Simulation summary

crystal & symmetry & method & result \\
\hline
monoclinic Rb2PuBr4 & #12 & r2SCAN+rVV10 & magnitude of ms(Pu) with SOC 5.27 μB; total spin moment (SOC included) 5.87 μB per formula unit \\
monoclinic Na4CoPoO6 & #13 & r2SCAN+U & magnitude of ms(Co) with SOC 2.62 μB; total spin moment (SOC included) 3.00 μB per formula unit \\
BaCm2O4 & Pnma & DFT (r2SCAN) & absolute local spin moment on curium including SOC 6.16 μB \\
cubic HfMn & #221 & DFT (r2SCAN) & magnitude of ms(Hf) with SOC 0.49 μB; magnitude of ms(Mn) with SOC 3.28 μB; total spin moment (SOC included) 2.36 μB per formula unit \\